First-principles data

Within optB88-vdW//r2SCAN+rVV10, MoO2Cl2 adsorbed on a full inhibitor layer of butyltrihydroxysilane (bound by Si(nBu)(OH)3 + OH* → SiC4H11O3* + H2O; 3.6 per nm²) on a-Al₂O₃ slab with 7.2 surface OH per nm² (1.11 nm² supercell) (remark: not checked against measurements; includes a rearrangement of the surface; one patch of a glass that a learned potential made; the slab has a lower form) is found to have a molecular adsorption energy, E(surface + molecule) − E(surface) − E(molecule) of -0.71 eV.